Calculated properties

GAM gives SnVF5 [Immm, orthorhombic] (treated as non-magnetic) (remark: doubtful: it includes the strain energy of another functional's geometry) an energy relative to the solution obtained from ferromagnetic initial spins of 1079 meV per V atom.
DFT-r2SCAN gives RbCaVI2Cl4 [C2] (spins alternating (110) planes) (remark: doubtful: it includes the strain energy of another functional's geometry) an energy relative to the solution obtained from ferromagnetic initial spins of -0.56 meV per V atom.
r2SCAN+D3(BJ) gives V3Se4Te2 [P3m1, trigonal] (treated as non-magnetic) (remark: doubtful: it includes the strain energy of another functional's geometry) an energy relative to the solution obtained from ferromagnetic initial spins of 180.8 meV per V atom.
DFT-HSE06 predicts that PbVS3 [Cmc2_1, orthorhombic] (treated as non-magnetic) (remark: doubtful: it includes the strain energy of another functional's geometry) has an energy relative to the solution obtained from ferromagnetic initial spins of 883.9 meV per V atom.
DFT (LDA) predicts that VBr3 [C2/m] (no spin) (remark: doubtful: it includes the strain energy of another functional's geometry) has an energy relative to the solution obtained from ferromagnetic initial spins of 111.4 meV per V atom.
DFT (LDA) predicts that VPt2S2Se4 [P-3m1, trigonal] (magnetic moments reversed on every other (0001) plane) (remark: doubtful: it includes the strain energy of another functional's geometry) has an energy relative to the solution obtained from ferromagnetic initial spins of -0.41 meV per V atom.
DFT-HSE06 predicts that PbVO3 [P21/m] (no spin) (remark: doubtful: it includes the strain energy of another functional's geometry) has an energy relative to the solution obtained from ferromagnetic initial spins of 1116 meV per V atom.
DFT (LDA) predicts that V2Pt2Se5Te3 [P3m1, trigonal] (magnetic moments reversed on every other (0001) plane) (remark: doubtful: it includes the strain energy of another functional's geometry) has an energy relative to the solution obtained from ferromagnetic initial spins of 0.16 meV per V atom.
mBEEF predicts that K2VBr6 [Fm-3m, cubic] (magnetic moments reversed on every other (001) plane) (remark: doubtful: it includes the strain energy of another functional's geometry) has an energy relative to the solution obtained from ferromagnetic initial spins of -197.6 meV per V atom.
MS2 gives Cs2KVBr6 [Fm-3m] (no spin) (remark: doubtful: it includes the strain energy of another functional's geometry) an energy relative to the solution obtained from ferromagnetic initial spins of 1364 meV per V atom.
rVV10 gives VPt2S6 [R-3, rhombohedral] (magnetic moments reversed on every other (10-11) plane) (remark: doubtful: the cells may differ in a second way, such as a distortion that only some of them made, so their differences needn't come from the stated change) an energy relative to the solution obtained from ferromagnetic initial spins of 28.40 meV per V atom.
DFT-r2SCAN predicts that VIn3O6 [R3, rhombohedral] (magnetic moments reversed on every other (0001) plane) (remark: doubtful: it includes the strain energy of another functional's geometry) has an energy relative to the solution obtained from ferromagnetic initial spins of -5.08 meV per V atom.